crystal  space group  method  result
iron(II) pyrophosphate  P21/c  r2SCAN+U  Fe RMS displacement per axis at 0 K 0.044 angstrom; P RMS displacement per axis at 0 K 0.040 angstrom; O RMS displacement per axis at 0 K 0.060 angstrom
LiCoAsO4  Pnma  r2SCAN+U  Li RMS displacement per axis at 0 K 0.097 angstrom; Co RMS displacement per axis at 0 K 0.041 angstrom; As RMS displacement per axis at 0 K 0.035 angstrom; O RMS displacement per axis at 0 K 0.058 angstrom
MgZn2N2  P-3m1  r2SCAN  Mg RMS displacement per axis at 0 K 0.058 angstrom; Zn RMS displacement per axis at 0 K 0.044 angstrom; N RMS displacement per axis at 0 K 0.057 angstrom
B4Ir3Zr  P63/m  r2SCAN  Zr RMS displacement per axis at 0 K 0.032 angstrom; Ir RMS displacement per axis at 0 K 0.027 angstrom; B RMS displacement per axis at 0 K 0.060 angstrom
As2O4Sn  P21/c  r2SCAN  Sn RMS displacement per axis at 0 K 0.042 angstrom; As RMS displacement per axis at 0 K 0.044 angstrom; O RMS displacement per axis at 0 K 0.066 angstrom
CsLaS2  R-3m  r2SCAN+rVV10  Cs RMS displacement per axis at 0 K 0.048 angstrom; La RMS displacement per axis at 0 K 0.037 angstrom; S RMS displacement per axis at 0 K 0.055 angstrom
MgO6SnTe  P321  r2SCAN  Mg RMS displacement per axis at 0 K 0.052 angstrom; Sn RMS displacement per axis at 0 K 0.030 angstrom; Te RMS displacement per axis at 0 K 0.028 angstrom; O RMS displacement per axis at 0 K 0.052 angstrom
Sc2S3  Fddd  r2SCAN  Sc RMS displacement per axis at 0 K 0.047 angstrom; S RMS displacement per axis at 0 K 0.050 angstrom
CuGaI4  I-4  r2SCAN+rVV10  Cu RMS displacement per axis at 0 K 0.058 angstrom; Ga RMS displacement per axis at 0 K 0.048 angstrom; I RMS displacement per axis at 0 K 0.048 angstrom
L12 GeNi3  -  r2SCAN  Ni RMS displacement per axis at 0 K 0.040 angstrom; Ge RMS displacement per axis at 0 K 0.038 angstrom
B2BaHfO6  R-3c  r2SCAN  Ba RMS displacement per axis at 0 K 0.040 angstrom; Hf RMS displacement per axis at 0 K 0.030 angstrom; B RMS displacement per axis at 0 K 0.053 angstrom; O RMS displacement per axis at 0 K 0.062 angstrom
scandium oxyorthosilicate  I41/amd  r2SCAN  Sc RMS displacement per axis at 0 K 0.043 angstrom; Si RMS displacement per axis at 0 K 0.039 angstrom; O RMS displacement per axis at 0 K 0.056 angstrom
Al5Co4Mn  P4/mmm  r2SCAN  Mn RMS displacement per axis at 0 K 0.040 angstrom; Co RMS displacement per axis at 0 K 0.037 angstrom; Al RMS displacement per axis at 0 K 0.046 angstrom
Ca3IrO6Sr  C2  r2SCAN  Sr RMS displacement per axis at 0 K 0.038 angstrom; Ca RMS displacement per axis at 0 K 0.048 angstrom; Ir RMS displacement per axis at 0 K 0.026 angstrom; O RMS displacement per axis at 0 K 0.058 angstrom
Cu2SiTe2Se  Cmc21  r2SCAN  Cu RMS displacement per axis at 0 K 0.052 angstrom; Si RMS displacement per axis at 0 K 0.051 angstrom; Te RMS displacement per axis at 0 K 0.039 angstrom; Se RMS displacement per axis at 0 K 0.043 angstrom
CaO6RuSrY  Pc  r2SCAN  Sr RMS displacement per axis at 0 K 0.041 angstrom; Ca RMS displacement per axis at 0 K 0.051 angstrom; Y RMS displacement per axis at 0 K 0.034 angstrom; Ru RMS displacement per axis at 0 K 0.029 angstrom; O RMS displacement per axis at 0 K 0.059 angstrom
F6PdZr  R-3  r2SCAN  Pd RMS displacement per axis at 0 K 0.039 angstrom; Zr RMS displacement per axis at 0 K 0.038 angstrom; F RMS displacement per axis at 0 K 0.071 angstrom
B6Co20Mn3  Fm-3m  r2SCAN  Mn RMS displacement per axis at 0 K 0.042 angstrom; Co RMS displacement per axis at 0 K 0.039 angstrom; B RMS displacement per axis at 0 K 0.060 angstrom
MoW  Fd-3m  r2SCAN  W RMS displacement per axis at 0 K 0.025 angstrom; Mo RMS displacement per axis at 0 K 0.030 angstrom
BaGa2Se4  Cccm  r2SCAN+rVV10  Ba RMS displacement per axis at 0 K 0.043 angstrom; Ga RMS displacement per axis at 0 K 0.045 angstrom; Se RMS displacement per axis at 0 K 0.045 angstrom
AlRhRuTi  F-43m  r2SCAN  Ti RMS displacement per axis at 0 K 0.038 angstrom; Ru RMS displacement per axis at 0 K 0.030 angstrom; Rh RMS displacement per axis at 0 K 0.031 angstrom; Al RMS displacement per axis at 0 K 0.046 angstrom
Cu5O2(AsO4)2  P-1  r2SCAN  Cu RMS displacement per axis at 0 K 0.045 angstrom; As RMS displacement per axis at 0 K 0.036 angstrom; O RMS displacement per axis at 0 K 0.059 angstrom
As2BaCdO7  P-1  r2SCAN  Ba RMS displacement per axis at 0 K 0.039 angstrom; Cd RMS displacement per axis at 0 K 0.041 angstrom; As RMS displacement per axis at 0 K 0.037 angstrom; O RMS displacement per axis at 0 K 0.062 angstrom
Al2S2Te  I41md  r2SCAN+rVV10  Al RMS displacement per axis at 0 K 0.054 angstrom; Te RMS displacement per axis at 0 K 0.045 angstrom; S RMS displacement per axis at 0 K 0.052 angstrom